DFT results

When the (100) surface plane of Al2 Au1 Zr2 (P4/mbm) (film thickness 13.1 Å) is calculated with HISS+SOC, the work function is 3.8 eV.
When a slab cut parallel to the (11-20) plane of In1 Mg1 Zn1 (approximately 9 Å thick, with Tl on the outermost In sites) is calculated with optB86b-vdW, the work function is 4.1 eV.